Simulation summary

| compound | space group | theory | result | expt. |
|---|---|---|---|---|
| HgZnI4 | P-4m2 | rev-vdW-DF2 | density 5.59 g/cm³; energy above competing phases 6 meV/atom | - |
| chalcopyrite CuGaSe2 | I-42d | DFT-r2SCAN | density 5.54 g/cm³; energy above competing phases -42 meV/atom; cohesive energy 3.52 eV/atom | density 5.57 g/cm³ (chalcopyrite, 298 K), cohesive energy 3.456 eV per atom (heat of atomization) |
| Li2CaSiO4 | Pc | DFT-PBEsol | density 2.62 g/cm³ | - |
| KAlF$_{4}$ (potassium tetrafluoroaluminate) | Ima2 | DFT-r2SCAN | density 2.87 g/cm³; energy above competing phases 18 meV/atom; cohesive energy 4.96 eV/atom | - |
| NaInTa$_{2}$S$_{4}$ | R-3m | r2SCAN+rVV10 | density 6.81 g/cm³; energy above competing phases 14 meV/atom; cohesive energy 5.30 eV/atom; states at Fermi level 0.22 per eV per atom | - |
| TbCuTe$_{2}$ | P3m1 | DFT-r2SCAN | density 7.02 g/cm³; energy above competing phases 26 meV/atom | - |
| NiAs-type magnesium telluride | - | DFT-PBE | density 4.72 g/cm³; energy above competing phases 48 meV/atom; cohesive energy 2.79 eV/atom | MgTe (phase not stated): cohesive energy 132 kcal/mol, or 2.86 eV per atom (four-coordinate structure); MgTe (wurtzite, P63mc): density 3.86 g/cm³ (calculated density) |
| YSn | Cmcm | DFT-r2SCAN | density 6.26 g/cm³; energy above competing phases -17 meV/atom; cohesive energy 4.54 eV/atom; states at Fermi level 0.53 per eV per atom | - |
| BiTh$_{2}$AsN$_{2}$ | P-4m2 | r2SCAN+rVV10 | density 9.47 g/cm³; cohesive energy 6.15 eV/atom; states at Fermi level 0.141 per eV per atom | - |
| CsWF$_{7}$ (cesium heptafluorotungstate(VI)) | Pa-3 | DFT-r2SCAN | density 4.97 g/cm³; energy above competing phases -96 meV/atom; cohesive energy 4.67 eV/atom | - |
| Cu2MoTe4 | I-42m | DFT-r2SCAN | density 6.00 g/cm³; energy above competing phases 24 meV/atom; cohesive energy 3.36 eV/atom | - |
| ScOCl | R-3m | rev-vdW-DF2 | density 3.27 g/cm³; energy above competing phases -51 meV/atom | - |
| SmAl₃B₄O₁₂ | R32, No. 155 | DFT-r2SCAN | density 4.25 g/cm³; energy above competing phases -16 meV/atom | - |
| α-manganese arsenide | - | DFT-PBE | density 6.76 g/cm³; energy above competing phases 36 meV/atom; cohesive energy 3.65 eV/atom; states at Fermi level 0.69 per eV per atom | density 6.17 g/cm³ (powder, 293 K) |
| MnPdSi | P-62m | DFT-r2SCAN | density 7.34 g/cm³; energy above competing phases 1 meV/atom; cohesive energy 4.53 eV/atom; states at Fermi level 0.22 per eV per atom | - |
| CaHI | P4/nmm | r2SCAN+rVV10 | density 3.97 g/cm³; energy above competing phases -33 meV/atom; cohesive energy 3.31 eV/atom | density 3.65 g/cm³ (PbClF type, 298 K) |